Computed values

| formula | space group | method | theoretical minimum direct band gap with spin-orbit coupling [eV] |
|---|---|---|---|
| RhTlRb2F6 | No. 225 | r²SCAN | 2.39 |
| In4YI7 | No. 12 | r2SCAN+rVV10 | 2.01 |
| CeK2I4Br2 | No. 12 | r2SCAN+rVV10 | 0.83 |
| C6H8CuIN2 | No. 14 | r2SCAN+rVV10 | 1.28 |
| Sr2BiAlO6 | I4/m | r²SCAN | 1.42 |
| Rh2TlNa3O6 | No. 12 | r²SCAN | 1.80 |
| PtAgRbF6 | No. 149 | r²SCAN | 2.68 |
| IrAgBaF6 | No. 149 | r²SCAN | 2.00 |
| In2AgTlCl8 | No. 148 | r2SCAN+rVV10 | 2.94 |
| ScBi2O4I | No. 123 | r²SCAN | 1.72 |
| CdBiO3 | No. 146 | r²SCAN | 1.61 |
| TlKTeSe4 | No. 8 | r2SCAN+rVV10 | 1.03 |
| RhTl2F5 | No. 15 | r²SCAN | 1.30 |
| C2H2O4Pb | No. 19 | r2SCAN+rVV10 | 3.82 |
| LuBiB2O6 | No. 148 | r²SCAN | 3.60 |
| YTl2LiBr6 | No. 14 | r2SCAN+rVV10 | 3.86 |
| Sr3BiP | Pnma | r2SCAN+rVV10 | 0.85 |
| AcAsO3 | No. 11 | r²SCAN | 3.49 |
| MgSiTeO6 | No. 163 | r²SCAN | 4.14 |
| Th2TlRb3S6 | No. 12 | r2SCAN+rVV10 | 2.08 |
| KUO2(SO4)(OH)·H2O | P21/c | r²SCAN | 2.31 |
| Hg2BrF3 | No. 12 | r2SCAN+rVV10 | 1.66 |
| Ga2PbSb2O7 | No. 155 | r²SCAN | 3.42 |
| Sn2CaSrBr8 | No. 10 | r2SCAN+rVV10 | 2.68 |
| CaCdSbI | R-3m | r2SCAN+rVV10 | 0.93 |
| V2CaTeO8 | No. 12 | r²SCAN | 2.11 |
| ZnTlBr3 | No. 1 | r2SCAN+rVV10 | 3.49 |
| SnCl4·5H2O | No. 15 | r2SCAN+rVV10 | 3.99 |
| TiY3Tl3S8 | No. 166 | r2SCAN+rVV10 | 0.54 |
| Hf2ON2 | No. 11 | r²SCAN | 2.18 |
| MgSrAsI | No. 166 | r2SCAN+rVV10 | 2.63 |
| CuInSnSe4 | Imma | r2SCAN+rVV10 | 0.28 |